Simulation summary

compound & space group & functional & result \\
\hline
As4Se4I3Br & Cm & r²SCAN+D3(BJ) & average bond length from Br to its 3 closest atoms 2.938 Å; average bond length from I to its 3 closest atoms 3.055 Å \\
Ti$_2$HgIBr$_3$ & No. 8 & r2SCAN & average bond length from Br to its 3 closest atoms 2.685 Å; average bond length from I to its 3 closest atoms 2.772 Å \\
BeCu2Br2Cl2 & Fmm2 & r2SCAN & average bond length from Br to its 3 closest atoms 2.361 Å \\